| Crystal | Case | Functional | Remark | Reaction energy for dissociation at 0 K [eV] |
|---|---|---|---|---|
| gas-phase dissociation ScH(NMe2)2⁻ → Sc(NMe2)2 + H⁻ | - | ωB97M-V//ωB97X-D3(BJ) | not checked against measurements | 2.74 |
| gas-phase dissociation Ga(NH2)(NHtBu)2⁻ → Ga(NHtBu)2 + NH2⁻ | - | ωB97M-V//ωB97X-D3(BJ) | not checked against measurements; the ion is at best metastable | 3.01 |
| gas-phase dissociation PdCl2(cod)⁺ → PdCl(cod)⁺ + Cl | cod: 1,5-cyclooctadiene | ωB97M-V//ωB97X-D3(BJ) | not checked against measurements | 1.39 |
| the gas-phase dissociation Ge(NH2)(dmamp)⁻ (rearranged) → Ge(NH2)⁻ + dmamp | dmamp: 1-dimethylamino-2-methyl-2-propoxo | ωB97M-V//ωB97X-D3(BJ) | not checked against measurements; the ion is at best metastable; a dipole-bound anion wouldn't show in this basis | 3.62 |
| gas-phase dissociation MnCp(C2H4)(CO)2⁺ → Mn(C2H4)(CO)2 + Cp⁺ | - | ωB97M-V//ωB97X-D3(BJ) | not checked against measurements; the double hybrid and the other functionals disagree | 5.29 |
| gas-phase dissociation La(OH)(OiPr)2⁺ → La(OH)(OiPr) + OiPr⁺ (rearranged) | - | ωB97M-V//ωB97X-D3(BJ) | not checked against measurements | 2.20 |
| gas-phase dissociation Cu(OH)(dmap)⁺ → Cu(OH) + dmap⁺ (rearranged) | dmap: 1-dimethylamino-2-propoxo | ωB97M-V//ωB97X-D3(BJ) | not checked against measurements; a ground state's spin is unsure; the ion is at best metastable | -0.71 |
| gas-phase dissociation TaCl3(OiPr)2⁻ → TaCl2(OiPr)2 + Cl⁻ | - | ωB97M-V//ωB97X-D3(BJ) | not checked against measurements | 2.22 |
| gas-phase dissociation ScCl3(PMe3)⁺ → ScCl3⁺ + PMe3 | - | ωB97M-V//ωB97X-D3(BJ) | not checked against measurements | 3.58 |
| gas-phase dissociation As(OH)(OiPr)2⁻ (in loosely held pieces) → As(OiPr)2⁻ + OH | - | ωB97M-V//ωB97X-D3(BJ) | not checked against measurements | 3.21 |
| the gas-phase dissociation Pt(OH)(dmap)⁺ → Pt(dmap) + OH⁺ | dmap: 1-dimethylamino-2-propoxo | ωB97M-V//ωB97X-D3(BJ) | not checked against measurements | 9.69 |
| the gas-phase dissociation Ta(NtBu)(NMe2)3⁺ → Ta(NtBu)(NMe2)2 + NMe2⁺ (rearranged) | - | ωB97M-V//ωB97X-D3(BJ) | not checked against measurements | 2.65 |
| gas-phase dissociation CoCp(py)⁻ → Co(py)⁻ + Cp | py: pyridine | ωB97M-V//ωB97X-D3(BJ) | not checked against measurements; the double hybrid and the other functionals disagree; spin-contaminated; a ground state's spin is unsure | 3.56 |
| gas-phase dissociation LaCp2Br⁺ → LaCp2 + Br⁺ | - | ωB97M-V//ωB97X-D3(BJ) | not checked against measurements | 8.46 |
| gas-phase dissociation BMe2(acac)⁻ → BMe2⁻ + acac | acac: acetylacetonato | ωB97M-V//ωB97X-D3(BJ) | not checked against measurements | 6.16 |
| gas-phase dissociation Pt(CO)3(SMe2)⁺ → Pt(CO)2(SMe2) + CO⁺ | - | ωB97M-V//ωB97X-D3(BJ) | not checked against measurements | 7.53 |
| gas-phase dissociation Ga(OH)(Me-amd)2⁻ (rearranged) → Ga(OH)(Me-amd)⁻ + Me-amd | Me-amd: N,N'-dimethylacetamidinato | ωB97M-V//ωB97X-D3(BJ) | not checked against measurements; the ion is at best metastable; a dipole-bound anion wouldn't show in this basis | 2.28 |
| gas-phase dissociation BMe3(OMe2)⁺ → BMe3 + Me2O⁺ | - | ωB97M-V//ωB97X-D3(BJ) | not checked against measurements | 1.63 |
| gas-phase dissociation Y(OEt)3⁺ → Y(OEt)2 + OEt⁺ (rearranged) | - | ωB97M-V//ωB97X-D3(BJ) | not checked against measurements | 2.50 |
| gas-phase dissociation Zr(OMe)3(OSiMe3)⁻ → Zr(OMe)3 + OSiMe3⁻ | - | ωB97M-V//ωB97X-D3(BJ) | not checked against measurements; the ion is at best metastable | 2.41 |
| the gas-phase dissociation La(NMe2)2(OH)⁻ → La(NMe2)2⁻ + OH | - | ωB97M-V//ωB97X-D3(BJ) | not checked against measurements | 4.93 |
| gas-phase dissociation As(NEt2)2(OH)⁺ → As(NEt2)(OH) + NEt2⁺ (rearranged) | - | ωB97M-V//ωB97X-D3(BJ) | not checked against measurements | 0.40 |
| gas-phase dissociation MoO2Cl2(thf)⁻ (in loosely held pieces) → MoOCl2(thf) + O⁻ | thf: tetrahydrofuran | ωB97M-V//ωB97X-D3(BJ) | not checked against measurements; a ground state's spin is unsure | 6.33 |
| gas-phase dissociation Zr(NMe2)3(SMe)⁺ → Zr(NMe2)3 + SMe⁺ (rearranged) | - | ωB97M-V//ωB97X-D3(BJ) | not checked against measurements | 4.58 |